* Ni3IrSi8 (Pm-3m, No. 221): RPBE (remark: on (111)) double layer's capacitance in RPBE 13.0 μF/cm², potential of zero charge in RPBE -0.06 V
* HgInGaSe4 (I-4, No. 82): r2SCAN+rVV10 shear modulus 17 GPa, Young's modulus 44 GPa
* HfMoO4 (P21/c): r2SCAN+rVV10 bulk modulus 255 GPa
* alpha-dysprosium(III) sulfide: r2SCAN energy of formation -2.40 eV/atom
* BaAuAs (P63/mmc): r2SCAN net moment 0.00 μB/atom
* InGeSe3 (R-3, No. 148), (0001) face: r2SCAN ionization energy 6.17 eV
* Cr5(PO4)4 (P-1, No. 2): r2SCAN+U+rVV10 volume 11.8 Å³/atom
* Mo2SeS3 (P3m1, No. 156): r2SCAN+rVV10 shear modulus 39 GPa, Young's modulus 94 GPa
* HgCd3O4 (Pmn21, No. 31): HSE06 (remark: or more) least vertical distance from the electrons' band to the next, near its edge, in HSE06 3 eV
* BaV3O8 (P21/m, No. 11): HSE06 calculated band gap 3.18 eV
* Sr2Ir (Fm-3m): r2SCAN net moment 0.00 μB/atom
* Sr6Si2O (P21/c), interstitial C: the study of a defect (r2SCAN, against HSE06's band edges) defect's formation energy in mid-gap, under the growth that favours it 0.92 eV, interstitial's formation energy in mid-gap, from its element 0.63 eV
* Ba4Hf3O10 (I4/mmm, No. 139), V_O^×, under oxygen-rich conditions: r2SCAN defect formation energy 6.75 eV
* W15Mo16Fe (F-43m, No. 216): r2SCAN (remark: the magnetic order is undecided) largest atomic moment 2.90 μB, magnetisation 0.07 T, size of the spin polarisation at Fermi level 15 %, lead of parallel spins over the best other order 19 meV per magnetic atom
* InNbO3 (R-3, No. 148): r2SCAN+rVV10 density 5.05 g/cm³, energy above competing phases 87 meV/atom, cohesive energy 5.90 eV/atom
* Fe7Pt (Im-3m): r2SCAN energy of formation -0.12 eV/atom
* Y7InMo8F48 (R-3, No. 148): r2SCAN+U volume 16.8 Å³/atom
* Ti3AlC (Pm-3m, No. 221), (310) face: r2SCAN surface energy 2.51 J/m2
* ZnW2O6 (Pmn21): r2SCAN+U shear modulus 74 GPa, Young's modulus 191 GPa
* Zr2SeS2 (Fddd): r2SCAN density 5.03 g/cm³, energy above competing phases 16 meV/atom, cohesive energy 5.73 eV/atom, states at Fermi level 0.44 per eV per atom
* Pd3Au2 (P21/m, No. 11): r2SCAN density 14.78 g/cm³, energy above competing phases 32 meV/atom, cohesive energy 3.86 eV/atom, states at Fermi level 1.12 per eV per atom
* BiPd2Te2 (P63/mmc, No. 194), (0001) face: RPBE adsorption energy of CO by RPBE -0.01 eV, adsorption energy of COOH by RPBE 0.58 eV, adsorption energy of CO less that of COOH by RPBE -0.59 eV
* BaGa2As2 (P2/m, No. 10): HSE06 calculated least direct gap 0.51 eV, calculated band gap with spin-orbit coupling 0.50 eV
* rutile titanium dioxide (P42/mnm, No. 136): r2SCAN+U bulk modulus 235 GPa; vs experiment: bulk modulus = 213.6 GPa (rutile, single crystal, 298 K, isothermal, ultrasonic)
* Cs2AgNbS4 (Fddd, No. 70), (013) face: r2SCAN surface energy 0.18 J/m2
* Zr7N8 (P-1), interstitial Zn: r2SCAN binding energy of one added Zn atom -0.71 eV, voltage for one added Zn atom -0.36 V, volume that one added Zn atom takes up 0.5 Å³, change of the cell's net moment with one Zn atom added 0.00 μB
* geikielite (magnesium titanate) (R-3, No. 148): HSEsol calculated least direct gap 5.42 eV, density 4.00 g/cm³, energy above competing phases -18 meV/atom; vs experiment: band gap = 3.7 eV (geikielite), density = 3.896 g/cm³ (geikielite, ilmenite type, 299 K, X-ray diffraction)
* DyMg2Ru (Pnma), (010) surface: the study of adsorption in HSE06 (starting from r2SCAN's structures) adsorption energy of H by HSE06 -0.91 eV, adsorption energy of N by HSE06 -0.81 eV, adsorption energy of H less that of N by HSE06 -0.096 eV
* HoGa2 (P6/mmm), (10-11) surface: RPBE (remark: on (10−11), C nearest to Ga, O to Ga and Ho) energy of CO2's fragments side by side in RPBE -1.00 eV
* SbSe2 (C2/m, No. 12): rev-vdW-DF2 volume 27.2 Å³/atom
* PuNi2Ga (P63/mmc): r2SCAN energy of formation -0.40 eV/atom
* CuHg2GaTe4 (I-42m, No. 121): r2SCAN net moment 0.00 μB/atom